First-principles data

According to r2SCAN meta-GGA, a (11-20)-oriented CsSrSbBr6 surface (P312, trigonal) (t_film = 11.4 Å) has a surface energy of 0.15 J m-2.
At the DFT (PBEsol) level, a (11-20) slab of InBi (indium bismuthide) (P-6m2, hexagonal) (t_film = 8.6 Å) shows a surface energy of 0.42 J m-2.